With hybrid DFT (HSE06), we obtain for ordered Na0.8Li0.2I (space group No. 166) (under biaxial strain of +1% in the (11-20) plane) a computed band gap of 4.64 eV.
Calculations on MnFe2PtNi2 (space group No. 12) with DFT (PBEsol) yield a computed band gap of 0.00 eV.
Calculations on half-Heusler LuNiSb (space group F-43m) with DFT (r2SCAN) yield a computed band gap of 0.29 eV.
With HSE06+D3(BJ), we obtain for C22H12N2O2S (space group No. 2) (external pressure of 3 GPa) (remark: doubtful: the cell isn't fully relaxed) a computed band gap of 1.30 eV.
Calculations on HfRhIn5 (space group No. 123) (external pressure of 2 GPa) with hybrid DFT (HSE06) yield a computed band gap of 0.00 eV.
Calculations on Sr2IrPt (space group No. 160) (lattice fixed to that of Sr2IrNi) with DFT (PBEsol) yield a computed band gap of 0.00 eV.
Calculations on AuCd-type MoPt (+3% biaxial (001) strain at constant perpendicular cell length) with HSEsol yield a computed band gap of 0.00 eV.
Calculations on CdZnSnO4 (space group No. 51) (ε = -3% along [001], all other strain components zero) with DFT (r2SCAN) yield a computed band gap of 1.26 eV.
Calculations on ordered PbS0.5Te0.5 (space group No. 12) with hybrid DFT (HSE06) yield a computed band gap of 1.00 eV.
With HSE12s, we obtain for TaNb2W4Mo (space group No. 166) a computed band gap of 0.00 eV.
With HSE12s, we obtain for RhNi2Cu2Al5 (space group No. 99) (under biaxial strain of -0.5% in the (001) plane) a computed band gap of 0.00 eV.
With hybrid DFT (HSE06), we obtain for Y3RuSn3Ge2 (space group No. 189) (uniaxial strain ε = -0.75% along [1-100]) a computed band gap of 0.00 eV.